With OFR2, we obtain for Y4LuP5 (I4/m) a formation energy of -1.76 eV per atom.